Calculated properties

HSE06 run on ScAuOSe (Cmme) (remark: without LO-TO splitting) finished: highest zone-center phonon = 513 cm⁻¹